DFT results

1. an isolated pair of neutral Ni and As atoms, lowest electronic state found, spin-unrestricted: scalar-relativistic ωB97M-V (remark: unlike r2SCAN's) net unpaired electron count at an internuclear distance of 0.4 Å 1, net unpaired electron count at an internuclear distance of 0.45 Å 1, net unpaired electron count at an internuclear distance of 1.8 Å 3
2. Ca2SnGe2 (P4/mbm), r2SCAN structure: r2SCAN + Boltzmann transport with a constant mean free path (remark: not checked against measurements) orbital MR (B ⊥ I, Bλ = 100 T nm, three-axis average) 1.9 %, orbital MR (B ⊥ I, Bλ = 1000 T nm, three-axis average) 43 %, relative resistivity change from orbital motion in a longitudinal magnetic field, averaged over three axes at Bℓ = 100 T nm 0.64 %, relative resistivity change from orbital motion in a longitudinal magnetic field, averaged over three axes at Bℓ = 1000 T nm 14 %
3. amorphous indium gallium oxide with an atomic In:Ga ratio of 3:1, O atom (bonded to 4 In; 3.09 Å from the defect) at interstitial H (charge -1; as H on metal; nearest metals Ga at 1.7 Å, In at 1.7 Å, Ga at 2.6 Å, In at 2.9 Å and In at 3.4 Å): LAK on r2SCAN geometries (remark: such values missed their lab check; a learned potential made the glass; usually not the lowest form at this charge; includes a lasting rearrangement of the glass) ¹⁷O QCC (C_Q) -2.66 MHz
4. non-crystalline Ga₂O₃, O atom (neighbours Ga at 1.86 Å (which has 4 O), Ga at 1.89 Å (5 O), Ga at 2.09 Å (5 O)), defect-free, quenched sample 3, 1 eV broadening, energy scale calibrated to ZnO's measured peak: r2SCAN with half a core hole (remark: not checked against measurements; a learned potential made the glass) O K-edge absorption cross section at the 1st of 2 peaks 1.24 Mb, X-ray absorption cross-section σ at the 2nd of 2 O K-edge peaks 1.12 Mb
5. reaction Si(GeH₃)F₂-H + F⁻ (Si-H cleavage, aqueous, SiGe cluster model), 3 further explicit waters, etchant at 1 mol/L, an alternative to the lowest path found, associative path: r2SCAN-D4/SMD//B3LYP-D4 (remark: this method missed its lab check; rough, as a constrained structure stands in for a saddle) effective activation Gibbs energy at 25 °C (maximum rise above the lowest preceding minimum, reactants included) 71.3 kJ/mol
6. Sc adatom on (111)-oriented L12 Al₃Sc with a mixed Al/Sc outermost layer, ideal cut: r2SCAN (remark: this method missed its lab check on pure metals' adatoms) E_m 0.53 eV, ΔE_f + ΔE_m for diffusive transport, stoichiometric crystal at 300 °C 2.15 eV
7. H₂O adsorbed on Si-CH₃-terminated a-SiO₂ (4.1 Si-CH₃ nm⁻²), coverage 0.69 per nm², intact: r2SCAN+rVV10 (remark: not checked against measurements; one small patch, and a learned potential made the glass) adsorption energy (negative if bound) -0.43 eV
8. reaction Ta(N(CH3)2)(NH)* → Ta(HN(CH3)2)N* on N-terminated ε-TaN(10-11): RPBE//rev-vdW-DF2 (remark: this method puts whole depositions too far uphill) reaction energy for separately adsorbed reactants and products 0.14 eV